Calculated properties

Formula	Symmetry	Functional	Result
MnP-type RhAs (001)	-	r2SCAN+rVV10	work function φ 4.8 eV
tetragonal LiBe2BO4	I-4	r²SCAN	bulk modulus K 209 GPa
In8Ga6MoSiF32	C2/m	r²SCAN	magnetic moment per atom 0.0 μ_B/atom
monoclinic Hf2Ta4C5	C2/m	r²SCAN	ρ_calc 13.82 g/cc; energy above the lowest-energy combination of other phases -3 meV atom⁻¹; E_coh 8.38 eV per atom; Fermi-level density of states 0.19 per eV per atom